Computed values

Within PBE, MgZnO$_2$ (space group Pmn2$_1$) (uniaxially strained by -2.4% along [001]) is found to have a cell volume per atom of 12.2 A^3/atom. WMo (space group Cmme) (under biaxial strain of +1.5% in the (001) plane) was studied in PBEsol, where its near-Fermi-level density of states (DOS, window half-width ≈ 0.2 eV) equals 0.547 states/eV per atom, its average v$_F$ equals 7.414 10⁵ m/s, its E$_{strained}$ − E$_{unstrained}$ equals 9.568 meV atom⁻¹ and its direction-averaged in-plane stress σ$_{ip}$ (positive for tension) equals 6.836 GPa. Within PBEsol, BaAg$_2$GeS$_4$ (space group I$\bar{4}$2m) ((001) plane strained biaxially by +3%, remaining dimensions unchanged) (remark: doubtful: the gap is so narrow that the bands may be inverted) is found to have a m$_h$* (harmonic average over directions) of 0.501 m_0. zeta-niobium pentoxide (uniaxially strained by -0.5% along [100]) was studied in PBEsol, where its maximum first-shell O–neighbour separation r$_{max}$ equals 2.203 Å and its mean lateral strain ε$_{lat}$ equals 0.155 %.